Compound & Space group & Case & Functional & Remark & a$_{iso}$(²⁷Al) [MHz] & ²⁷Al anisotropic hyperfine constant b (A∥ = a + 2b) [MHz] \\
\hline
wurtzite AlN & - & N-site S paired with N-site S, charge -1, spin 1/2, about Cs symmetry, nucleus: Al with 4 N at 1.86 to 1.89 Å, 4.96 Å from the atom with the most spin, mean of 2 alike & HSE & the isotropic part lacks core polarization & 32.9 & 1.49 \\
alpha-Al$_2$O$_3$ & No. 167 & O-site C paired with Al-site Ca, charge 0, spin 1/2, about C1 symmetry, nucleus: Al with 5 O at 1.85 to 1.99 Å and 1 C at 2.14 Å, 2.14 Å from the atom with the most spin & HSE & this charge is never the stable one; the isotropic part lacks core polarization & 64.8 & 7.90 \\